Relaxed structures from a DFT study of Te on As's site at the As core of the Frank partial of vacancy type in GaAs (F-43m)

They can include metastable forms and reference structures, such as a clean host or a free molecule. Learned potentials proposed many of the starting structures, and made any amorphous part.

The defect in the dipole's cell (As307Ga308Te, charge +1), relaxed in r2SCAN:
616
Lattice="21.3215 -21.2769 -1.8854 20.0624 21.2769 1.9412 0 0 16.0337" pbc="T T T"
As 23.963 -11.872 0.049
Ga 26.279 -11.035 0.028
As 26.288 -8.579 0.032
Ga 28.535 -7.613 0.005
As 33.068 -7.451 0.032
Ga 7.866 -6.646 0.043
As 28.513 -5.205 0.02
Ga 24.009 -4.543 0.04
As 7.915 -4.175 0.032
Ga 30.557 -3.881 0.033
As 35.282 -3.736 0.049
Ga 10.279 -3.63 -0.029
Ga 3.353 -2.957 0.03
As 24.104 -2.11 0.038
Ga 29.544 -1.699 0.034
Ga 26.367 -1.225 0.021
As 3.496 -0.471 0.042
As 37.711 -0.356 0.048
As 19.104 -18.344 0.09
Ga 21.489 -17.578 0.092
As 21.578 -15.116 0.071
Ga 23.931 -14.334 0.06
Ga 16.943 -14.103 0.076
As 16.999 -11.638 0.069
Ga 19.343 -10.949 0.064
Ga 12.43 -10.408 0.077
As 19.378 -8.499 0.062
As 12.446 -7.952 0.089
Ga 21.699 -7.753 0.052
Ga 14.814 -7.395 0.059
Ga 35.275 -6.26 0.051
As 21.709 -5.308 0.052
As 14.848 -4.962 0.06
Ga 17.194 -4.332 0.067
Ga 37.64 -2.852 0.055
As 17.248 -1.911 0.089
Ga 19.563 -1.175 0.068
Ga 12.703 -0.612 0.116
Ga 14.952 2.091 0.24
As 12.601 1.707 0.956
Ga 9.457 7.588 1.8
As 7.35 6.194 1.944
As 14.097 7.663 1.933
As 9.527 10.04 1.878
Ga 11.683 11.342 1.915
Ga 27.444 -14.278 2.039
As 27.466 -11.78 2.04
Ga 29.675 -10.611 2.015
As 29.757 -8.152 2.03
Ga 25.147 -7.764 2.039
Ga 31.891 -6.779 2.04
As 25.151 -5.314 2.041
Ga 27.41 -4.387 2.025
As 31.889 -4.272 2.039
As 4.504 -3.836 2.032
Ga 6.893 -3.174 2.034
Ga 34.057 -2.935 2.046
As 27.729 -1.956 2.029
Ga 22.999 -1.249 2.047
As 7.169 -0.655 2.028
As 34.066 -0.308 2.04
Ga 4.806 0.316 2.022
Ga 31.874 0.991 2.029
As 22.992 1.178 2.043
Ga 25.301 1.953 2.031
As 4.955 2.82 2.013
As 32.157 3.473 2.02
Ga 7.346 3.619 2.038
Ga 34.54 4.028 2.023
As 25.304 4.359 2.022
As 18.55 4.523 2.049
Ga 27.649 4.926 2.019
Ga 20.839 5.306 2.027
As 34.65 6.515 2.012
As 27.726 7.359 2.004
As 20.85 7.744 1.993
Ga 30.105 7.861 2.007
Ga 23.166 8.482 1.996
Ga 16.348 8.592 1.965
As 30.125 10.319 1.998
As 23.19 10.924 1.982
As 16.31 11.03 1.951
Ga 25.53 11.603 1.988
Ga 18.618 11.869 1.964
As 25.563 14.051 1.977
As 18.639 14.324 1.955
Ga 20.979 15.105 1.966
As 21.045 17.564 1.958
As 22.674 -18.407 2.102
Ga 17.935 -17.492 2.092
As 25.109 -15.143 2.067
As 18.059 -15.013 2.08
Ga 20.418 -14.276 2.077
As 20.475 -11.814 2.067
As 13.547 -11.339 2.07
Ga 22.809 -11.042 2.056
Ga 15.898 -10.72 2.073
As 22.839 -8.585 2.053
As 15.923 -8.27 2.074
As 8.959 -7.57 2.055
Ga 18.269 -7.625 2.067
Ga 11.309 -6.972 2.064
As 18.296 -5.188 2.071
As 11.325 -4.487 2.071
Ga 20.61 -4.455 2.059
Ga 13.735 -4.131 2.07
As 20.692 -2.018 2.061
As 13.715 -1.735 2.083
Ga 16.091 -1.086 2.085
Ga 38.95 0.454 2.05
As 16.27 1.308 2.103
Ga 18.537 2.093 2.063
Ga 14.002 5.276 2.135
As 11.581 4.758 2.604
As 12.757 1.489 3.427
As 10.841 6.905 3.676
Ga 12.897 8.291 3.914
As 12.891 10.72 3.925
As 15.15 14.252 3.943
As 17.504 17.599 3.948
As 19.969 20.876 3.948
Ga 26.267 -11.034 4.045
As 26.279 -8.576 4.046
As 12.449 -7.942 4.045
Ga 28.51 -7.579 4.028
As 33.073 -7.463 4.042
As 28.499 -5.182 4.038
Ga 24.014 -4.545 4.049
Ga 30.555 -3.877 4.041
As 35.281 -3.736 4.049
Ga 3.353 -2.961 4.028
Ga 29.542 -1.696 4.016
Ga 26.371 -1.23 4.045
As 3.5 -0.476 4.001
Ga 1.159 0.397 3.995
As 30.535 0.499 4.038
Ga 35.359 0.513 4.036
As 26.4 1.15 4.045
Ga 21.87 2.019 4.049
Ga 15.063 2.111 4.037
As 35.616 3.045 4.031
Ga 3.737 3.657 3.999
As 28.738 4.116 4.042
As 21.922 4.452 4.037
Ga 31.125 4.476 4.037
Ga 24.229 5.193 4.042
Ga 17.442 5.352 4.047
As 31.211 6.934 4.016
Ga 33.575 7.477 4.019
As 24.275 7.623 4.001
As 17.444 7.783 3.988
Ga 26.615 8.275 3.987
Ga 19.743 8.59 3.998
As 26.643 10.709 3.986
As 19.752 11.037 3.975
Ga 29.018 11.246 4
Ga 15.134 11.777 3.953
Ga 22.079 11.798 3.983
As 22.121 14.254 3.972
Ga 24.475 14.967 3.983
Ga 17.469 15.131 3.956
Ga 19.872 18.399 3.957
As 19.103 -18.345 4.101
Ga 21.486 -17.582 4.105
As 21.575 -15.119 4.084
Ga 23.927 -14.337 4.074
Ga 16.942 -14.109 4.082
As 23.955 -11.874 4.063
As 16.999 -11.644 4.074
Ga 19.344 -10.951 4.072
Ga 12.437 -10.397 4.059
As 19.379 -8.501 4.069
Ga 21.701 -7.755 4.059
Ga 14.814 -7.38 4.085
Ga 7.858 -6.642 4.059
Ga 35.276 -6.261 4.057
As 21.712 -5.31 4.061
As 14.842 -4.943 4.095
Ga 17.192 -4.332 4.077
As 7.899 -4.168 4.063
Ga 37.639 -2.85 4.062
As 24.106 -2.112 4.053
As 17.254 -1.912 4.068
Ga 19.566 -1.169 4.057
Ga 12.708 -0.814 4.138
As 37.709 -0.355 4.052
As 19.571 1.262 4.092
As 8.545 2.61 4.05
As 15.179 4.504 4.087
Ga 10.267 -3.653 4.176
Ga 8.245 0.105 4.151
Ga 11.014 3.07 4.278
As 10.35 -1.231 4.814
Ga 28.615 1.827 4.8
Ga 9.536 7.354 5.787
As 9.59 9.893 5.83
As 7.338 6.155 5.9
As 13.998 7.527 5.939
Ga 11.683 11.321 5.925
Ga 27.48 -14.302 6.045
As 27.482 -11.798 6.036
Ga 29.708 -10.66 5.959
As 29.771 -8.184 6.004
Ga 31.89 -6.778 6.038
Ga 27.41 -4.379 6.047
As 31.889 -4.267 6.046
As 4.468 -3.851 6.041
As 27.748 -1.951 6.046
As 34.127 -0.339 6.048
Ga 4.662 0.339 6.03
Ga 31.934 0.869 6.039
Ga 25.227 1.912 6.04
As 4.945 2.823 5.998
As 32.154 3.409 6.029
Ga 7.362 3.608 6.017
Ga 34.526 4.019 6.034
As 25.347 4.341 6.027
Ga 27.676 5.061 6.024
Ga 20.819 5.295 6.041
As 34.648 6.507 6.025
As 27.712 7.458 6.011
As 20.863 7.736 5.998
Ga 30.108 7.88 6.014
Ga 16.255 8.521 5.981
Ga 23.175 8.483 6.003
As 30.133 10.333 6.007
As 23.191 10.923 5.989
As 16.285 10.982 5.962
Ga 25.535 11.584 5.996
Ga 18.596 11.846 5.975
As 25.562 14.037 5.99
As 18.629 14.307 5.963
Ga 20.971 15.096 5.972
As 21.043 17.559 5.962
As 22.684 -18.406 6.112
Ga 17.932 -17.491 6.102
As 25.128 -15.145 6.074
As 18.056 -15.012 6.089
Ga 20.414 -14.276 6.085
As 20.473 -11.813 6.077
As 13.536 -11.319 6.077
Ga 22.805 -11.04 6.067
Ga 15.896 -10.734 6.079
As 22.837 -8.582 6.065
As 15.925 -8.29 6.077
Ga 25.145 -7.759 6.052
As 8.973 -7.578 6.06
Ga 18.267 -7.631 6.075
Ga 11.358 -7.1 6.077
As 25.151 -5.31 6.054
As 18.293 -5.196 6.078
As 11.41 -4.671 6.084
Ga 20.605 -4.462 6.066
Ga 13.747 -4.026 6.1
Ga 6.834 -3.173 6.064
Ga 34.072 -2.951 6.054
As 20.664 -2.027 6.069
As 13.864 -1.581 6.139
Ga 22.976 -1.26 6.055
Ga 16.212 -1.041 6.087
As 6.921 -0.639 6.085
Ga 38.958 0.451 6.058
As 22.948 1.167 6.052
As 16.073 1.363 6.135
Ga 18.403 2.109 6.08
As 18.518 4.536 6.068
Ga 13.905 5.081 6.072
As 12.11 3.442 6.398
As 10.381 -1.196 7.34
Ga 28.615 1.828 7.273
As 10.689 6.888 7.834
Ga 12.829 8.211 7.929
As 12.873 10.669 7.933
Ga 26.28 -11.035 8.044
As 26.289 -8.58 8.049
Ga 28.536 -7.614 8.025
As 33.069 -7.452 8.047
As 28.513 -5.207 8.04
As 7.915 -4.177 8.047
Ga 10.277 -3.628 7.985
Ga 3.352 -2.958 8.046
Ga 26.367 -1.225 8.039
Ga 8.336 0.203 7.959
Ga 1.157 0.398 8.034
As 30.534 0.498 8.038
As 26.401 1.154 8.035
As 8.581 2.832 8.039
As 35.616 3.042 8.038
Ga 3.755 3.656 8
As 28.737 4.122 8.012
As 21.931 4.45 8.037
Ga 31.126 4.478 8.018
Ga 24.234 5.192 8.014
As 31.211 6.936 8.018
Ga 33.571 7.491 8.023
As 24.273 7.622 8.012
As 17.454 7.783 7.98
Ga 26.613 8.272 8.033
Ga 19.749 8.587 7.991
As 26.64 10.705 8.012
As 19.752 11.033 7.98
Ga 29.012 11.243 8.009
Ga 15.112 11.761 7.956
Ga 22.077 11.793 7.99
As 15.143 14.245 7.951
As 22.112 14.247 7.98
Ga 24.461 14.956 7.987
Ga 17.465 15.129 7.963
As 17.505 17.599 7.955
Ga 19.878 18.402 7.964
As 19.993 20.879 7.955
As 19.104 -18.344 8.107
Ga 21.488 -17.578 8.109
As 21.577 -15.116 8.088
Ga 23.931 -14.334 8.074
Ga 16.943 -14.103 8.094
As 23.964 -11.872 8.066
As 16.999 -11.639 8.087
Ga 19.343 -10.949 8.082
Ga 12.43 -10.408 8.094
As 19.378 -8.499 8.08
As 12.446 -7.953 8.106
Ga 21.699 -7.753 8.07
Ga 14.814 -7.398 8.076
Ga 7.865 -6.647 8.059
Ga 35.274 -6.26 8.067
As 21.709 -5.308 8.071
As 14.849 -4.966 8.078
Ga 24.009 -4.543 8.058
Ga 17.194 -4.333 8.084
Ga 30.557 -3.882 8.052
As 35.281 -3.736 8.066
Ga 37.64 -2.852 8.071
As 24.104 -2.11 8.057
As 17.25 -1.913 8.106
Ga 29.544 -1.7 8.052
Ga 19.565 -1.175 8.085
Ga 12.705 -0.611 8.098
As 3.494 -0.472 8.057
As 37.711 -0.356 8.065
Ga 35.36 0.511 8.061
As 19.573 1.257 8.055
Ga 21.871 2.016 8.057
Ga 10.7 4.394 8.125
As 15.128 4.516 8.107
Ga 17.402 5.355 8.075
Ga 14.973 2.112 8.226
As 12.613 1.731 8.841
Ga 9.46 7.577 9.803
As 14.098 7.661 9.931
As 9.529 10.032 9.892
Ga 11.682 11.34 9.925
Ga 27.444 -14.281 10.044
Ga 29.681 -10.622 10.031
As 29.76 -8.161 10.049
Ga 27.41 -4.387 10.043
As 4.503 -3.837 10.048
Ga 6.891 -3.175 10.047
As 27.729 -1.957 10.047
As 7.168 -0.66 10.031
Ga 4.807 0.315 10.034
Ga 31.874 0.991 10.046
Ga 25.299 1.953 10.049
As 4.952 2.818 10.02
As 32.156 3.473 10.038
Ga 7.343 3.619 10.007
Ga 34.541 4.028 10.04
As 25.304 4.359 10.039
Ga 27.649 4.925 10.036
Ga 20.841 5.306 10.039
As 7.349 6.191 9.952
As 34.65 6.515 10.029
As 27.726 7.359 10.021
As 20.851 7.745 10.008
Ga 30.104 7.861 10.024
Ga 23.166 8.482 10.013
Ga 16.346 8.592 9.976
As 30.124 10.318 10.015
As 23.19 10.924 9.998
As 16.31 11.03 9.965
Ga 25.53 11.603 10.005
Ga 18.618 11.869 9.98
As 25.563 14.051 9.994
As 18.639 14.324 9.971
Ga 20.979 15.105 9.982
As 21.044 17.564 9.975
As 22.678 -18.407 10.119
Ga 17.935 -17.492 10.11
As 25.11 -15.144 10.082
As 18.06 -15.013 10.097
Ga 20.419 -14.277 10.094
As 20.476 -11.814 10.084
As 27.468 -11.783 10.056
As 13.546 -11.339 10.087
Ga 22.809 -11.043 10.072
Ga 15.898 -10.719 10.091
As 22.839 -8.586 10.07
As 15.922 -8.268 10.092
Ga 25.147 -7.765 10.056
As 8.959 -7.57 10.071
Ga 18.268 -7.624 10.085
Ga 11.309 -6.971 10.081
Ga 31.893 -6.784 10.056
As 25.151 -5.315 10.059
As 18.295 -5.187 10.089
As 11.324 -4.485 10.086
Ga 20.609 -4.454 10.077
As 31.89 -4.276 10.057
Ga 13.733 -4.125 10.082
Ga 34.056 -2.936 10.063
As 20.69 -2.017 10.08
As 13.708 -1.728 10.084
Ga 22.998 -1.249 10.065
Ga 16.086 -1.083 10.097
As 34.066 -0.309 10.057
Ga 38.95 0.453 10.068
As 22.991 1.178 10.063
As 16.26 1.312 10.11
Ga 18.53 2.093 10.081
As 18.554 4.523 10.051
Ga 14.009 5.271 10.12
As 11.577 4.771 10.495
As 12.76 1.463 11.353
As 10.843 6.877 11.675
Ga 12.886 8.285 11.9
As 12.889 10.716 11.937
Ga 28.511 -7.582 12.044
Ga 3.354 -2.96 12.045
Ga 29.543 -1.698 12.034
As 3.502 -0.475 12.017
Ga 1.161 0.397 12.012
Ga 15.047 2.103 12.048
As 8.499 2.595 12.037
Ga 10.948 3.002 12.014
As 35.616 3.044 12.048
Ga 3.743 3.656 12.011
As 31.211 6.935 12.034
Ga 33.574 7.478 12.036
As 24.275 7.622 12.018
As 17.445 7.785 12.001
Ga 26.615 8.275 12.004
Ga 19.745 8.591 12.014
As 26.643 10.709 12.003
As 19.752 11.038 11.991
Ga 29.017 11.246 12.017
Ga 15.133 11.776 11.966
Ga 22.08 11.798 12
As 15.149 14.251 11.959
As 22.121 14.254 11.989
Ga 24.474 14.966 11.999
Ga 17.469 15.131 11.972
As 17.504 17.599 11.965
Ga 19.872 18.399 11.974
As 19.969 20.876 11.965
As 19.106 -18.345 12.118
Ga 21.491 -17.582 12.123
As 21.577 -15.119 12.101
Ga 23.929 -14.338 12.09
Ga 16.942 -14.108 12.099
As 23.956 -11.875 12.079
As 16.999 -11.643 12.092
Ga 19.344 -10.95 12.089
Ga 26.268 -11.036 12.061
Ga 12.437 -10.396 12.076
As 26.28 -8.579 12.063
As 19.379 -8.5 12.086
As 12.448 -7.94 12.062
Ga 21.7 -7.755 12.076
As 33.075 -7.468 12.058
Ga 14.812 -7.373 12.102
Ga 7.858 -6.642 12.075
Ga 35.276 -6.263 12.074
As 21.712 -5.31 12.078
As 28.5 -5.185 12.054
As 14.838 -4.934 12.112
Ga 24.013 -4.545 12.065
Ga 17.189 -4.328 12.094
As 7.898 -4.167 12.078
Ga 30.555 -3.879 12.058
As 35.282 -3.737 12.066
Ga 37.639 -2.851 12.079
As 24.105 -2.112 12.07
As 17.246 -1.907 12.084
Ga 19.561 -1.168 12.074
Ga 26.369 -1.23 12.061
Ga 12.703 -0.813 12.147
As 37.709 -0.355 12.07
As 30.535 0.498 12.055
Ga 35.359 0.513 12.053
As 26.4 1.15 12.062
As 19.562 1.263 12.111
Ga 21.864 2.019 12.067
As 28.737 4.116 12.059
As 15.203 4.498 12.067
As 21.92 4.453 12.053
Ga 31.125 4.477 12.054
Ga 24.227 5.193 12.059
Ga 17.465 5.354 12.051
Ga 10.267 -3.653 12.192
Ga 8.234 0.084 12.157
As 10.348 -1.229 12.833
Ga 28.614 1.827 12.816
Ga 9.541 7.33 13.803
As 9.597 9.875 13.849
As 7.335 6.159 13.914
Ga 11.684 11.314 13.941
Ga 29.709 -10.664 13.973
As 29.772 -8.188 14.019
Ga 4.662 0.338 14.047
As 4.954 2.823 14.014
As 32.154 3.41 14.046
Ga 7.369 3.625 14.034
As 25.345 4.341 14.045
Ga 27.675 5.061 14.041
As 34.648 6.507 14.042
As 27.712 7.458 14.028
As 14.001 7.595 13.955
As 20.861 7.736 14.015
Ga 30.108 7.881 14.031
Ga 16.278 8.544 13.998
Ga 23.175 8.482 14.02
As 30.133 10.334 14.024
As 23.191 10.923 14.006
As 16.29 10.997 13.978
Ga 25.536 11.583 14.013
Ga 18.602 11.853 13.992
As 25.562 14.037 14.007
As 18.631 14.312 13.98
Ga 20.973 15.098 13.989
As 21.044 17.56 13.979
As 22.69 -18.405 14.13
Ga 17.933 -17.491 14.118
As 25.13 -15.145 14.092
As 18.057 -15.012 14.106
Ga 20.414 -14.276 14.102
Ga 27.481 -14.302 14.069
As 20.473 -11.813 14.094
As 27.482 -11.799 14.053
As 13.536 -11.318 14.094
Ga 22.806 -11.04 14.083
Ga 15.896 -10.732 14.095
As 22.837 -8.583 14.081
As 15.923 -8.287 14.093
Ga 25.145 -7.76 14.068
As 8.973 -7.576 14.077
Ga 18.266 -7.629 14.091
Ga 11.358 -7.098 14.094
Ga 31.891 -6.78 14.054
As 25.151 -5.311 14.07
As 18.291 -5.194 14.094
As 11.41 -4.668 14.1
Ga 20.604 -4.461 14.082
Ga 27.409 -4.378 14.062
As 31.89 -4.27 14.062
Ga 13.744 -4.015 14.119
As 4.468 -3.851 14.058
Ga 6.835 -3.176 14.082
Ga 34.072 -2.951 14.071
As 20.662 -2.026 14.085
As 27.747 -1.951 14.061
Ga 22.974 -1.26 14.072
Ga 16.204 -1.039 14.105
As 6.921 -0.64 14.104
As 34.127 -0.339 14.065
Ga 38.958 0.451 14.076
Ga 31.934 0.87 14.056
As 22.946 1.167 14.067
Ga 25.225 1.913 14.056
Ga 18.39 2.11 14.099
Ga 34.526 4.019 14.051
As 18.515 4.536 14.085
Ga 14.1 5.19 14.084
Ga 20.819 5.295 14.059
As 13.852 -1.565 14.165
As 16.05 1.367 14.161
Te 12.054 3.492 14.333
Ga 28.615 1.829 15.289
As 10.386 -1.194 15.361
As 10.684 6.873 15.869
Ga 8.338 0.179 15.987
As 26.401 1.155 16.05
Ga 3.764 3.657 16.02
As 28.737 4.123 16.028
Ga 31.126 4.478 16.034
Ga 24.232 5.192 16.032
As 31.211 6.936 16.034
Ga 33.571 7.492 16.04
As 24.273 7.621 16.03
As 17.452 7.782 16.001
Ga 12.828 8.208 15.972
Ga 26.613 8.272 16.049
Ga 19.75 8.587 16.01
As 12.87 10.667 15.954
As 26.64 10.705 16.029
As 19.753 11.033 15.998
Ga 29.012 11.244 16.026
Ga 15.113 11.761 15.976
Ga 22.078 11.793 16.007
As 15.143 14.245 15.969
As 22.112 14.247 15.997
Ga 24.462 14.956 16.004
Ga 17.465 15.129 15.981
As 17.505 17.599 15.972
Ga 19.879 18.402 15.981
As 19.994 20.88 15.972
Ga 1.158 0.398 16.051
As 30.533 0.499 16.054
Ga 35.36 0.511 16.077
As 19.57 1.257 16.069
Ga 21.87 2.016 16.072
As 8.553 2.831 16.078
As 35.616 3.042 16.055
As 21.927 4.45 16.057
Ga 17.414 5.353 16.102
As 15.135 4.503 16.159
Ga 10.586 4.41 16.344
